DFT (r2SCAN) predicts that titanium vanadium nitride (Ti2VN3) [I4/mmm, No. 139] has an a of 2.966 Å and a cell length c of 12.62 Å.

HSE06@PBE gives the (010) surface of Y2HfSiO7 [Cm] (4.6 Å film) a computed E_gap of 4.72 eV.

DFT (PBEsol) predicts that the (0001) surface of Sr3GaN3 [P63/m] (13.4 Å film) has a mean distance to the closest neighbouring atom of 2.183 Å, a vertical distance between the film's topmost and bottommost nuclei of 10.89 Å and a shortest interatomic contact of 1.905 Å.

PET-OMAD-S (machine-learned potential) gives the neutral titanium vacancy (VTi) in beta-Ti3Au (supercell of 32 atoms, under gold-rich conditions) a formation enthalpy of 1.73 eV.